Within r2SCAN+rVV10, Ag2SbAsTe4 (P2/m) is found to have a Te-5p N(E_F) per eV per Te atom of 0.29.